DFT results

DD-PBE0 on HSE06 geometries predicts that the v_C–Be_C complex in cubic diamond (carbon) (charge -3, spin 1/2, about Cs symmetry, nucleus: C with 4 C at 1.54 to 1.56 Å, 2.48 Å from the atom with the most spin, mean of 2 alike) has an isotropic ¹³C hyperfine coupling constant of 17.1 MHz, a b(¹³C) (where A∥ = a + 2b) of 2.25 MHz and a net spin within the atom's Voronoi cell of 0.017 electrons. PBEsol on HSE06 geometries gives Pt on Si's site in 4H-SiC (P63mc) (4H polytype, charge 0, spin 1, on the hexagonal site of Si, about Cs symmetry, nucleus: C with 4 Si at 1.88 to 1.89 Å, 4.76 Å from the atom with the most spin, mean of 4 alike) (remark: the ground state is unsure) an isotropic ¹³C hyperfine coupling constant of 7.33 MHz, a b(¹³C) (where A∥ = a + 2b) of 1.21 MHz and a net spin within the atom's Voronoi cell of 0.023 electrons.